formula  symmetry  case  theory  calculated bandgap energy [eV]
Cu$_2$Al$_2$Se$_3$Te  C2, #5  -  r2SCANh+SOC  1.99
Pb$_5$SnTe$_6$  C2/m, #12  under biaxial strain of +1.5% in the (100) plane  r²SCAN  0.71